- Ca$_{4}$PtAu [C2/c]: SevenNet-0 (machine-learned potential) (remark: without LO-TO splitting) top zone-centre optical mode 201 cm^-1
- Fe$_{2}$Zr$_{3}$Si$_{4}$ [C2/m], point defect Hf$_{\mathrm{Zr}}$ (13-fold site), 1 in 9: HSE06 hybrid DFT (remark: doubtful: it includes the strain energy of another functional's geometry) ΔE$_{sub}$ 0.1 eV
- In$_{6}$TeS$_{2}$Se$_{3}$, point defect Cl$_{\mathrm{Se}}$ (site 1 of 3) in a sheet, 16.7% Cl: DFT (PBEsol) calculated widest gap in the density of states around E$_{F}$ 1.452 eV, calculated energy gap between occupied and unoccupied states 0.000 eV
- Al5As3Sb2 [Cm]: DFT (PBEsol) (remark: doubtful) CBM effective mass 0.34 mₑ